DFT results

## monoclinic gallium(III) oxide, native oxygen interstitial, net magnetization 0 μB (q = 0), 1 μB (q = -1), metastable geometry for q = 0
HSE06 results
remark: one charge is never the lowest (negative U); from an extrapolated curve; such values missed their lab check
ΔE$_{rel}$ at q = -1, initial geometry q = 0: 4.50 eV

## alpha-Al2O3 in R-3c, Zn on Al's site next to interstitial H, net spin 0 μB at charge 0 and 1 μB at charge -1, in a metastable form at charge -1
HISS results
remark: one charge is never the lowest (negative U); from an extrapolated curve; such values missed their lab check
ΔE$_{rel}$ at q = -1, initial geometry q = 0: 4.82 eV

## AlN (aluminum nitride), arsenic-on-aluminum substitution, overall spin moment 0 μB when the defect charge is +2, 1 μB when it is +1
DD-r2SCAN results
remark: one charge is never the lowest (negative U); such values missed their lab check
ΔE$_{rel}$ at q = +2, initial geometry q = +1: 1.84 eV
Huang–Rhys factor S for relaxation in charge state +2 from the geometry of charge state +1: 22
effective harmonic phonon energy of the q = +2 potential energy curve in the +2/+1 configuration coordinate diagram: 80 meV
ΔE$_{rel}$ at q = +1, initial geometry q = +2: 1.44 eV
Huang–Rhys factor S for relaxation in charge state +1 from the geometry of charge state +2: 24
effective harmonic phonon energy of the q = +1 potential energy curve in the +2/+1 configuration coordinate diagram: 56 meV

## zinc-blende GaAs in F-43m, interstitial As, net spin 1 μB at charge 0 and 0 μB at charge -1, in a metastable form at charge 0
HSE06 results
remark: such values missed their lab check
ΔE$_{rel}$ at q = 0, initial geometry q = -1: 0.30 eV
Huang–Rhys factor S for relaxation in charge state 0 from the geometry of charge state -1: 36
effective harmonic phonon energy of the q = 0 potential energy curve in the 0/-1 configuration coordinate diagram: 8 meV
ΔE$_{rel}$ at q = -1, initial geometry q = 0: 0.30 eV
Huang–Rhys factor S for relaxation in charge state -1 from the geometry of charge state 0: 23
effective harmonic phonon energy of the q = -1 potential energy curve in the 0/-1 configuration coordinate diagram: 12 meV

## GaN (gallium nitride), lithium–aluminum defect pair (Li$_{Ga}$–Al$_{Ga}$), overall spin moment 1 μB when the defect charge is -1, 0 μB when it is -2
DD-r2SCAN results
remark: such values missed their lab check
ΔE$_{rel}$ at q = -1, initial geometry q = -2: 0.67 eV
Huang–Rhys factor S for relaxation in charge state -1 from the geometry of charge state -2: 16
effective harmonic phonon energy of the q = -1 potential energy curve in the -1/-2 configuration coordinate diagram: 38 meV
ΔE$_{rel}$ at q = -2, initial geometry q = -1: 0.83 eV
Huang–Rhys factor S for relaxation in charge state -2 from the geometry of charge state -1: 17
effective harmonic phonon energy of the q = -2 potential energy curve in the -1/-2 configuration coordinate diagram: 45 meV

## ordered Hf$_{0.5}$Zr$_{0.5}$O$_2$ in Pc, no. 7, fluorine-on-oxygen substitution, O site, 1 Hf + 2 Zr neighbours at a mean 2.11 Å, net moment 0 μB at charge +1 and 1 μB at charge 0, metastable form at charge +1
HISS results
remark: such values missed their lab check
ΔE$_{rel}$ at q = +1, initial geometry q = 0: 1.05 eV
Huang–Rhys factor S for relaxation in charge state +1 from the geometry of charge state 0: 19
effective harmonic phonon energy of the q = +1 potential energy curve in the +1/0 configuration coordinate diagram: 50 meV
effective harmonic phonon energy of the q = 0 potential energy curve in the +1/0 configuration coordinate diagram: 46 meV

## 4H-silicon carbide in P6$_3$mc, no. 186, hydrogen–boron defect pair (H$_{i}$–B$_{C}$), quasi-cubic C site, spin moment 1 μB in charge state -1 and 0 μB in charge state -2
HSE06 results
remark: one charge is never the lowest (negative U); the pair isn't bound at some charges; such values missed their lab check
ΔE$_{rel}$ at q = -1, initial geometry q = -2: 0.98 eV

## m-hafnia, hydrogen–vacancy defect pair (H$_{i}$–V$_{O}$), 4-fold Hf-coordinated O site, mean distance 2.20 Å, total magnetic moment 1 μB for q = 0 and 0 μB for q = -1, metastable configuration for q = 0
r2SCAN results
remark: one charge is never the lowest (negative U); from an extrapolated curve; such values missed their lab check
ΔE$_{rel}$ at q = -1, initial geometry q = 0: 0.93 eV

## α-quartz silica, tin–sulfur defect pair (Sn$_{Si}$–S$_{O}$), net magnetization 1 μB (q = +3), 0 μB (q = +2), metastable geometry for q = +2
r2SCAN results
remark: it has rearranged away from the named sites; one charge is never the lowest (negative U); an unsure charge correction; such values missed their lab check
ΔE$_{rel}$ at q = +3, initial geometry q = +2: 1.40 eV
Huang–Rhys factor S for relaxation in charge state +3 from the geometry of charge state +2: 51
effective harmonic phonon energy of the q = +3 potential energy curve in the +3/+2 configuration coordinate diagram: 22 meV
ΔE$_{rel}$ at q = +2, initial geometry q = +3: 1.40 eV
Huang–Rhys factor S for relaxation in charge state +2 from the geometry of charge state +3: 51
effective harmonic phonon energy of the q = +2 potential energy curve in the +3/+2 configuration coordinate diagram: 22 meV

## Si (silicon), nitrogen–aluminum defect pair (N$_{Si}$–Al$_{Si}$), overall spin moment 0 μB when the defect charge is 0, 1 μB when it is -1
HISS results
remark: such values missed their lab check
ΔE$_{rel}$ at q = 0, initial geometry q = -1: 0.78 eV
ΔE$_{rel}$ at q = -1, initial geometry q = 0: 0.37 eV